Computed values

CoPd [P-6m2]
functional: r2SCAN
net magnetic moment: 1.16 μB per atom
experiment: CoPd (Fm-3m): saturation moment per atom = 1.16 μB (extrapolated to 0 K and infinite field, magnetic induction)

intermetallic Mn₂Ir₃Au₃ [#115]
functional: LDA (VWN)
net magnetic moment: 0.91 μB per atom

CoO [R3m], -3% biaxial strain in the (0001) plane, other dimensions held
functional: PBE+U
net magnetic moment: 0.00 μB per atom

Cd2MnZnTe4 [Cm]
functional: PBEsol+U
net magnetic moment: 0.62 μB per atom

lead ruthenium oxide PbRuO₄ [#65], pressure: 8 GPa
functional: PBE
net magnetic moment: 0.00 μB per atom

L21 MnAu₂Al
functional: rSCAN
net magnetic moment: 1.02 μB per atom
experiment: saturation moment per atom = 0.775 μB

Ge₂V₂Te₅ [#164]
functional: rev-vdW-DF2
net magnetic moment: 0.46 μB per atom

intermetallic RuPdPtNi [#47], using the RuCoPtNi cell parameters
functional: PBE
net magnetic moment: 0.00 μB per atom